Calculated properties

When the PdSn/GaP(001) contact is calculated with r2SCAN with HSE06 band edges (remark: this method failed its lab check), the electron injection barrier is 1.29 eV and the hole injection barrier is 0.94 eV.
When ML PtS2 contacted by Td-WTe2 is calculated with r2SCAN+rVV10 with HSE06 band edges (remark: this method failed a lab check: a barrier's change between two contacts, against spectra), the electron injection barrier is 0.608 eV and the hole injection barrier is 2.043 eV.
When an amorphous Mg0.9Hf0.1O1.1/ML WSe2 stack is calculated with r2SCAN with hybrid band edges (remark: a learned potential made the glass; this method failed its lab check), the electron injection barrier is 2.416 eV and the hole injection barrier is 1.674 eV.
We ran r2SCAN+rVV10 with HSE06 band edges on Pd2Ge(10-11) (P-62m)/AgScO2(01-12) (R-3m) (remark: this method failed a lab check: a barrier's change between two metals on one substrate) and found that its electron injection barrier is 1.12 eV and its hole injection barrier is 2.41 eV.
We ran r2SCAN+rVV10 with HSE06 band edges on Au(111) (Fm-3m)/GdNbO4(010) (C2/c) (remark: this method failed a lab check: a barrier's change between two metals on one substrate; 4f levels left out) and found that its electron injection barrier is 1.62 eV and its hole injection barrier is 3.56 eV.
When V(110) on Y2SiO5(−111) (X2 oxyorthosilicate structure) is calculated with r2SCAN+rVV10 with HSE06 band edges, the electron injection barrier is 1.54 eV.
We ran r2SCAN with HSE06 band edges on the YRh5/6H-SiC(0001) contact (remark: this method failed its lab check) and found that its electron injection barrier is 1.16 eV and its hole injection barrier is 1.75 eV.
We ran r2SCAN with hybrid band edges on amorphous P0.8Y0.2O2.3 on GaN (remark: a learned potential made the glass; this method failed a lab check: barrier for electrons) and found that its electron injection barrier is 4.526 eV.